DFT results

At the ωB97M-V/C-PCM//B3LYP-D4 with no outer waters and a literature proton hydration energy level, the aqueous speciation reaction [HfCl<sub>3</sub>(OH)(H<sub>2</sub>O)<sub>2</sub>] + Cl⁻ + H⁺ = [HfCl<sub>4</sub>(H<sub>2</sub>O)<sub>2</sub>] + H<sub>2</sub>O (remark: not checked against measurements, and ωB97M-V/SMD's mean absolute error on binding constants is 8.1 log units) shows a log K at 25 °C of -2.6. According to CCSD(T)//ωB97X-D3(BJ), the gas-phase dissociative electron attachment e⁻ + WO2Br2 → WOBr2 + O⁻ (remark: not checked against measurements; some of this molecule's thresholds have a large triples correction; a ground state's spin is unsure) has a thermodynamic threshold (T = 0 K) of 5.67 eV. According to DFT-PBEsol, the point defect Au<sub>Si</sub> in diamond cubic silicon in Fd-3m, No. 227 (defect charge of +1) (remark: rough, as its electronic state depends on the k-points) has a d(Au–Si) for the 4 closest Si atoms of 2.41 Å. At the DFT-r2SCAN level, an O atom (bonded to 3 In and 1 Zn; to 3 In and 2 Zn without the defect; 3.16 Å from the defect) at an O vacancy (charge 0; the missing O was bonded to 1 In and 2 Zn; nearest metals In at 1.2 Å, Zn at 2.3 Å, Zn at 2.4 Å, In at 3.0 Å and Zn at 3.1 Å) in In-Ga-Zn oxide (amorphous, 2:1:3 metal atomic ratio) (remark: such values missed their lab check; a learned potential made the glass; includes a lasting rearrangement of the glass) shows a ¹⁷O NMR quadrupolar coupling parameter C_Q of 2.24 MHz and an EFG asymmetry parameter η of 0.81. According to optB88-vdW//rev-vdW-DF2, the reaction Mo(CO)6* → Mo(CO)5* + CO* on Mo(110) (remark: this method puts whole depositions too far uphill) has a surface reaction energy ΔE, each adsorbate in its own cell of -1.05 eV. According to RPA+rSE@PBEsol//r²SCAN+rVV10, InMe3 adsorbed on hydroxylated anatase TiO2(001), with 4.7 terminal OH per nm² (molecular adsorbate, areal density 0.78 nm⁻²) (remark: not checked against measurements; the real surface's reconstruction is left out) has an adsorption energy, defined as E(adsorbate/surface) − E(surface) − E(free adsorbate) of -0.96 eV. At the DD-PBE0 on HSE06 geometries level, the (O<sub>C</sub> + P<sub>Si</sub>) complex in 4H-silicon carbide (4H polytype, charge +2, spin 1/2, on the hexagonal site of C and the quasi-cubic site of Si, about Cs symmetry, nucleus: Si with 4 C at 1.86 to 1.91 Å, 2.9 Å from the atom with the most spin, mean of 2 alike) shows a Voronoi atomic spin population ρ of 0.028 electrons. According to r²SCAN-D4/SMD//B3LYP-D4, H<sub>2</sub>PO<sub>4</sub>⁻-mediated Ti–O bond scission in the TiO<sub>2</sub> model cluster Ti(OH)<sub>3</sub>-OTi(OH)<sub>3</sub> in water (pathway with the entering group first bound to the metal, at 1 M etchant with 3 more explicit waters) (remark: this method missed its lab check; includes the metal's uptake of water; the metal may hold too few waters; forms with a further bridge, which can be much lower, were left out) has a Gibbs free energy of the third intermediate (bond intact, new non-water ligand on the metal) relative to the separated reactants at 25 °C of -27.5 kJ/mol, a ΔG<sub>TS4</sub> relative to the sum of the isolated reactants (Ti-O scission, T = 25 °C) of -0.9 kJ/mol, a Gibbs energy of the fourth intermediate relative to the separated reactants (with the bond whole and a new group other than water on the metal, 25 °C) of -7.2 kJ/mol, a G<sub>rel</sub> of the 5th TS (Ti-O bond scission, T = 25 °C, referenced to separated reactants) of -2.4 kJ/mol and a ΔG<sub>PC</sub> relative to isolated reactants (T = 25 °C) of -11.5 kJ/mol. According to rev-vdW-DF2, adsorbed CH<sub>3</sub>C(C)C(CH<sub>2</sub>)CH<sub>3</sub> on the Ru/Si-terminated (110) surface of CsCl-type RuSi (remark: this method missed its lab check) has an E<sub>form</sub> using CH<sub>4</sub> gas and H<sub>2</sub> gas as references of 5.39 eV. According to DFT (LDA), planar-constrained hexagonal h-GaN doped with Zr on 6.25% of cation sites and charge-balanced by 2.08% cation vacancies (no applied stress, one SQS realization with cell contents Ga<sub>44</sub>Zr<sub>3</sub>N<sub>48</sub>) (remark: not checked against measurements) has a cell parameter a of 3.301 Å and a unit-cell parameter c of 4.700 Å. According to HSE06 on r²SCAN geometries, interstitial W (W<sub>i</sub>) diffusion in NbC (niobium carbide) in Fm-3m, No. 225 (remark: not checked against measurements; a hybrid on so coarse a k-mesh is unreliable in a metal) has a migration energy for three-dimensional diffusion of 0.36 eV. According to RPBE, the Σ7 (0001) twist grain boundary in hcp Re (remark: the same calculation in r2SCAN missed its lab check) has an E<sub>GB</sub> of 0.854 J m⁻². At the ωB97M-V//ωB97X-D3(BJ) level, the gas-phase ligand exchange Rh(C2H4)2Cp + AlH3 → RhH(C2H4)2 + AlH2Cp (remark: not checked against measurements) shows a ΔH of reaction at 298 K of 82.8 kJ/mol, a Gibbs free energy of the products relative to the reactants at 100 °C and 1 bar of 67.4 kJ/mol, a Gibbs free energy of the products relative to the reactants at 200 °C and 1 bar of 63.2 kJ/mol, a Gibbs free energy of the products relative to the reactants at 300 °C and 1 bar of 59.1 kJ/mol and a Gibbs free energy of the products relative to the reactants at 400 °C and 1 bar of 54.9 kJ/mol. At the r²SCAN+rVV10 level, a pseudomorphic Cu film on V(100) (1 ML) (remark: the slab's magnetism may be an artefact) shows a WF of 4.63 eV, a shortest bond from the contact layer to a substrate V atom of 2.57 Å, a QTAIM (Bader) charge per atom of the first layer of -0.48 e, a magnitude of the Hirshfeld spin moment per top-layer atom of 0.00 μ_B and an ε<sub>d</sub> − E<sub>F</sub> (top layer) of -2.82 eV. According to DFT-PBEsol, Σ3 (110)/(114)[1-10] ATGB in fcc Ag (remark: not checked against measurements) has an ideal work of separation of 2.04 J m⁻². According to HSE06-D3(BJ)//r²SCAN+rVV10, the reaction [C2H5O]* + HfCl4 → Cl* + [C2H5O]HfCl3 at a full inhibitor layer of ethanol (bound by EtOH + OH* → C2H5O* + H2O; 4.7 per nm²) on amorphous Ta2O5 with 4.7 OH per nm² (1.27 nm² cell) (remark: not checked against measurements; in the adsorbed product the ligand only bridges to the surface; one patch of a glass that a learned potential made; the slab has a lower form) has an energy change of reaction from isolated reactants to adsorbed products of -1.24 eV. According to DFT-PBEsol, the band of the O-H stretch of OH bonded to Si (the higher in wavenumber of 2 such; 2 modes per cell) at the reacting site after the step Hf-O-H* + HfCl4 → Hf-O-HfCl3* + HCl (earlier: HfCl4 binds at O-H and loses Cl as HCl, then H2O replaces the grafted group's Cl with OH, releasing HCl (three times)) on α-cristobalite SiO2(101) with 4.9 single silanols per nm² (1.6 nm² cell) (remark: not checked against measurements; the product may have lower forms) has a per-cell infrared absorption intensity for light polarized normal to the surface of 14 km/mol. According to LAK on r²SCAN geometries, a metal with a share of the trapped electrons at interstitial H (charge -1; with two electrons trapped on metals) in amorphous Ga-Zn oxide (Ga:Zn = 1:2) (remark: such values missed their lab check; a learned potential made the glass; some sites may ionize in a larger cell; some sites include a lasting rearrangement of the glass; most sites are probably less stable than at charge +1) has a magnitude of the strongest ⁷¹Ga NMR quadrupolar coupling C_Q among 5 such Ga sites of 26.3 MHz and a 1σ variability of the ⁷¹Ga QCC magnitude (C_Q) among 5 Ga sites of 3.2 MHz. According to r²SCAN molecular dynamics, the recoil ejection of Cl from the surface of initially adsorbate-free Cu(110) slab with Cl added at an areal density of 8.4 nm⁻² (outward normal impulse on an outermost chlorine atom bound to the surface via 2 copper neighbors, 0.72 nm² simulation cell at 0 K) (remark: this method missed its lab check on differences between elements' cohesive energies; from the kinematics of one elastic head-on hit from behind, so not a sputtering threshold) has a lowest helium ion kinetic energy that can impart the threshold recoil of 10.6 eV, a lowest neon ion kinetic energy that can impart the threshold recoil of 4.18 eV, a lowest argon ion kinetic energy that can impart the threshold recoil of 3.88 eV, a lowest krypton ion kinetic energy that can impart the threshold recoil of 4.62 eV, a lowest xenon ion kinetic energy that can impart the threshold recoil of 5.77 eV and a minimum incident electron energy to transfer the threshold recoil energy of 59.0 keV. At the RPBE at r²SCAN's lattice level, a vacancy of O next to interstitial H in InGaZnO4 in P2/m (Ga and Zn ordered in rows, charge +1, Cs symmetry, local vibrational mode: the 3rd highest of 3) shows a harmonic frequency calculated in the 84-atom host supercell with one k-point of 971 1/cm. At the DFT-r2SCAN level, the point defect Co<sub>Si</sub> in sinoite (disilicon dinitride oxide) (lowest-energy structure taken separately for each charge) (remark: the supercell may bias an open shell's anisotropy; not checked against measurements) shows an algebraically smallest eigenvalue of P<sub>ij</sub>, the elastic dipole tensor, in the 0 charge state (positive if the crystal expands) of 3.9 eV, a P<sub>2</sub> (q = 0), elastic dipole tensor eigenvalue with P<sub>1</sub> ≤ P<sub>2</sub> ≤ P<sub>3</sub> (positive for expansion) of 6.9 eV and a largest eigenvalue of the defect force-dipole tensor at charge 0 (positive when the defect expands the lattice) of 7.4 eV. At the rev-vdW-DF2 level, Hacac(ads) on Pt(111) (Hacac: acetylacetone (enol)) (remark: this method missed its lab check on binding energies) shows a G<sub>ads</sub> (harmonic), 10 Pa, 200 °C of 0.27 eV, a G<sub>ads</sub> (harmonic), 10 Pa, 300 °C of 0.57 eV and a G<sub>ads</sub> (harmonic), 10 Pa, 400 °C of 0.87 eV. At the BEEF-vdW on rescaled rev-vdW-DF2 geometries level, one tantalum atom incorporated on the zirconium sublattice of ZrSi<sub>2</sub> at 1.1 Å below the silicon-terminated (021) face (axes c < a < b) (remark: the same calculation in rev-vdW-DF2 missed its lab check on pure metals) shows an energy to replace one zirconium atom with tantalum using the elemental solids as reservoirs of 0.89 eV and a segregation energy relative to the equivalent site 4.6 Å below the surface (negative if this site is favored) of -0.12 eV. According to r²SCAN+rVV10//rev-vdW-DF2, the surface reaction CHCC_ads → CH_ads + C2_ads on NiSi<sub>2</sub>(111), Si termination (remark: not checked against measurements) has a surface reaction energy ΔE, each adsorbate in its own cell of 1.09 eV. At the optB88-vdW//r²SCAN+rVV10 level, the reaction N-H* + Ru(dmbd)(CO)3 → N-Ru(CO)3(dmbd·H)* (Ru(dmbd)(CO)3 = tricarbonyl(2,3-dimethylbutadiene)ruthenium) on AlN(0001), with NH2 on three in four of the top Al atoms and NH3 on the rest (1.00 nm² cell) (remark: not checked against measurements; includes a surface proton's move; the polar slab has an unscreened field) shows an energy change of reaction from isolated reactants to adsorbed products of 1.59 eV. At the DFT-PBEsol level, the band of the Hf-O stretch of OH bonded to Hf and Zn (mixed with the skeletal bend at Zn bonded to C and two O; one mode per cell) at the reacting site after the step O-H* + ZnEt2 → O-ZnEt* + C2H6 on hydroxylated m-HfO<sub>2</sub>(-111) surface (OH coverage: 2.3 nm⁻² terminal, 2.3 nm⁻² bridging) (1.3 nm² surface cell) (remark: not checked against measurements; the product may have lower forms) shows a per-cell infrared absorption intensity for light polarized normal to the surface of 15 km/mol. At the HSE06-D3(BJ)//r²SCAN+rVV10 level, a full inhibitor layer of butanoic acid (bound by nPrCOOH + NH2* → C4H7O2* + NH3) on amorphous Si3N4 with 4.3 NH2 and 4.3 NH per nm² (1.16 nm² cell, 4.3 molecules per nm²) (remark: r2SCAN+rVV10 missed its lab check on layers' densities and losses; one patch of a glass that a learned potential made; the slab has a lower form) shows a mean ΔE<sub>r</sub> per molecule of -0.63 eV and a re-adsorption reaction energy of the least strongly bound molecule of -0.46 eV. According to DFT-r2SCAN, interstitial O in amorphous In-Ga-Zn oxide (In:Ga:Zn = 2:1:2) (at a site where it rests at charge 0 as a peroxide ion, with O bonded to Zn at 2.00 Å, In at 2.14 Å, and O bonded to Zn at 1.93 Å, In at 2.27 Å, Fermi level at the conduction band minimum, against ½O2) (remark: a learned potential made the glass; not checked against measurements, and a related check on crystals missed; a single hole may be bound too weakly; one site in one model) has an energy required to form the defect in charge state -1 of 0.57 eV. At the scalar-relativistic LDA level, a pair of neutral Kr and Ta atoms in vacuum (lowest-lying state found, central collision (b = 0), energy in the centre-of-mass frame) (remark: not checked against measurements) shows a r<sub>min</sub> at 300 eV of 0.925 Å, a r<sub>min</sub> at 1000 eV of 0.682 Å and a r<sub>min</sub> at 3000 eV of 0.504 Å. According to HSE06 + Boltzmann transport with a constant relaxation time, YAu<sub>2</sub>Si<sub>2</sub> in I4/mmm, No. 139 (after r2SCAN structural relaxation) (remark: the same calculation in r2SCAN missed its lab check on Hall coefficients for a constant mean free path) has a 295 K ordinary Hall coeff. (low field, B along a, − for electrons, + for holes) of 1.82 ×10⁻¹⁰ m³/C, an ordinary Hall resistivity per unit field ρ<sub>H</sub>/B at 295 K for weak B along c (negative for electron-like conduction) of 0.490 ×10⁻¹⁰ m³/C and a directional mean of the ordinary Hall coefficient for ω<sub>cτ</sub> ≪ 1 at 295 K (R<sub>H</sub> < 0 for electrons) of 1.38 ×10⁻¹⁰ m³/C. According to r²SCAN+rVV10, the reaction aniline → C6H6N* + H* (by C-H scission) on bare Co(0001) surface (surface cell area 0.84 nm²) has a q<sub>B</sub>(reacting Co, TS) from Bader charge analysis of 0.06 e, a q<sub>B</sub>(reacting C, TS) from Bader charge analysis of -0.27 e and a q<sub>B</sub>(reacting H, TS) from Bader charge analysis of -0.10 e. According to B2GP-PLYP-D3(BJ)//ωB97X-D3(BJ), the gas-phase DEA channel FeCl(CO)<sub>2</sub> + e⁻ → FeCl(CO)⁻ + CO (remark: not checked against measurements; a ground state's spin is unsure; spin-contaminated) has a thermodynamic threshold (T = 0 K) of -0.54 eV.